{"formula": "ordered Ge0.5Si0.5", "sg": "No. 166", "xc": "HSE06", "computed lowest direct bandgap [eV]": 1.19, "computed Eg^SOC [eV]": 0.85, "observed": "Ge0.5Si0.5 (alloy, amorphous): optical gap = 1.45 eV (film, hydrogenated a-Si,Ge:H, about 50 at.% Ge, glow discharge, Tauc plot)"}
{"formula": "ordered Sr0.5Ca0.5S", "sg": "No. 166", "xc": "HSE06", "computed lowest direct bandgap [eV]": 4.11, "computed Eg^SOC [eV]": 3.38}
{"formula": "Cr2TiO5", "sg": "Cmcm", "xc": "r2SCAN+U", "volume per atom [A^3/atom]": 11.1}
{"formula": "MnCo4Al5", "sg": "R-3m", "xc": "r²SCAN", "ΔEf [eV per atom]": -0.45}
{"formula": "(0001)-oriented Bi4Pb3Pd3 surface", "sg": "No. 148", "xc": "r2SCAN+rVV10", "WF [eV]": 4.20}
{"formula": "selenium monosulfide (SeS)", "sg": "No. 154", "xc": "r²SCAN", "compression modulus [GPa]": 12}
{"formula": "Ni2Pt5O12", "sg": "P2/m", "xc": "r2SCAN+U", "ρ [g/cm^3]": 9.21, "energy above the convex hull of competing phases [meV/atom]": 82}
{"formula": "CoPd2", "sg": "No. 71", "xc": "r²SCAN", "computed electronic band gap [eV]": 0.00}
{"formula": "TmAgSe2", "sg": "P212121", "xc": "r²SCAN", "volume per atom [A^3/atom]": 24.1}
{"formula": "Nb2VTe4", "sg": "C2/m", "xc": "r²SCAN", "magnetic moment per atom [μB per atom]": 0.00}
{"formula": "AcLaN2", "sg": "No. 25", "xc": "G₀W₀@r2SCAN", "computed Eg^G₀W₀ [eV]": 1.20}
{"formula": "La2ThScNi4", "sg": "Pmm2", "xc": "r²SCAN", "ρ [g/cm^3]": 7.80, "energy above the convex hull of competing phases [meV/atom]": 23, "atomisation energy per atom [eV per atom]": 4.90, "total density of states (TDOS) at EF [per eV per atom]": 0.78}